DD-r2SCANH with spin-orbit coupling gives stannite copper zinc silicon sulfide (space group No. 121) an E_g^dir − E_g (DD-r2SCANH) of 0.00 eV. DD-r2SCANH with spin-orbit coupling predicts that BaGa2B2O7 (space group No. 63) has an E_g^dir − E_g (DD-r2SCANH) of 0.02 eV. DD-r2SCANH with spin-orbit coupling gives ordered Sr0.25Ca0.75O (space group No. 65) an E_g^dir − E_g (DD-r2SCANH) of 0.03 eV. DD-r2SCANH with spin-orbit coupling gives NaInS2 (space group Pna21) an E_g^dir − E_g (DD-r2SCANH) of 0.00 eV. DD-r2SCANH with spin-orbit coupling gives tetragonal LaVO4 (space group I41/amd) an E_g^dir − E_g (DD-r2SCANH) of 0.04 eV. DD-r2SCANH with spin-orbit coupling predicts that X2 phase YSO has an E_g^dir − E_g (DD-r2SCANH) of 0.00 eV. DD-r2SCANH with spin-orbit coupling predicts that ZnAl2Te4 (space group I-4) has an E_g^dir − E_g (DD-r2SCANH) of 0.15 eV. DD-r2SCANH with spin-orbit coupling gives NaGeSbO5 (space group No. 15) an E_g^dir − E_g (DD-r2SCANH) of 0.00 eV. DD-r2SCANH with spin-orbit coupling predicts that sulvanite-type copper vanadium selenide has an E_g^dir − E_g (DD-r2SCANH) of 0.36 eV. DD-r2SCANH with spin-orbit coupling gives Ag3AsSe3 (space group No. 161) an E_g^dir − E_g (DD-r2SCANH) of 0.48 eV. DD-r2SCANH with spin-orbit coupling gives AgCd2InS4 (space group No. 8) an E_g^dir − E_g (DD-r2SCANH) of 0.00 eV. DD-r2SCANH with spin-orbit coupling predicts that ZnGeTeO6 (space group No. 150) has an E_g^dir − E_g (DD-r2SCANH) of 0.00 eV. DD-r2SCANH with spin-orbit coupling gives Al2BiP (space group No. 122) an E_g^dir − E_g (DD-r2SCANH) of 0.00 eV. DD-r2SCANH with spin-orbit coupling predicts that Pb2TeO5 (space group C2/c) has an E_g^dir − E_g (DD-r2SCANH) of 0.29 eV. DD-r2SCANH with spin-orbit coupling predicts that BaCa2Sn2O7 (space group No. 36) has an E_g^dir − E_g (DD-r2SCANH) of 0.14 eV. DD-r2SCANH with spin-orbit coupling gives Rb3Nb(O2)4 (space group I-42m) an E_g^dir − E_g (DD-r2SCANH) of 0.17 eV. DD-r2SCANH with spin-orbit coupling predicts that ThCr2Si2-type BaCu2S2 has an E_g^dir − E_g (DD-r2SCANH) of 0.00 eV. DD-r2SCANH with spin-orbit coupling gives K3AuSe2 (space group No. 167) an E_g^dir − E_g (DD-r2SCANH) of 0.11 eV. DD-r2SCANH with spin-orbit coupling gives K2Nb3F9 (space group No. 12) an E_g^dir − E_g (DD-r2SCANH) of 0.00 eV. DD-r2SCANH with spin-orbit coupling gives LaYO2(O2) (space group No. 8) an E_g^dir − E_g (DD-r2SCANH) of 0.04 eV. DD-r2SCANH with spin-orbit coupling predicts that NaAgAl2Se4 (space group No. 82) has an E_g^dir − E_g (DD-r2SCANH) of 0.07 eV. DD-r2SCANH with spin-orbit coupling predicts that hexaindium heptasulfide (In6S7) (space group No. 11) has an E_g^dir − E_g (DD-r2SCANH) of 0.00 eV. DD-r2SCANH with spin-orbit coupling predicts that ordered CdTe0.8S0.2 (space group No. 160) has an E_g^dir − E_g (DD-r2SCANH) of 0.00 eV. DD-r2SCANH predicts that Ra2NdTaO6 (space group No. 225) (remark: 4f levels left out) has an E_g^dir − E_g (DD-r2SCANH) of 0.02 eV.